First-principles data

YAl$_{3}$N$_{4}$ (Cm), Re at the Al position, ordered compound, not a random alloy, Wyckoff site 2a, 4 × N at d$_{avg}$ = 1.96 Å; HSE06; distance from the Re atom to its nearest neighbour, N (charge -2): 2.02 Å; displacement of the Re atom from the lattice site (charge -2): 0.69 Å
InAl$_{7}$N$_{8}$ (Cm), Re at the Al position, chemically ordered alloy, 4b site, 4 N neighbors, mean bond length 1.90 Å; HSE06; distance from the Re atom to its nearest neighbour, N (charge +4): 1.80 Å; displacement of the Re atom from the lattice site (charge +4): 0.04 Å; distance from the Re atom to its nearest neighbour, N (charge +3): 1.84 Å; displacement of the Re atom from the lattice site (charge +3): 0.07 Å; distance from the Re atom to its nearest neighbour, N (charge +2): 1.92 Å; displacement of the Re atom from the lattice site (charge +2): 0.12 Å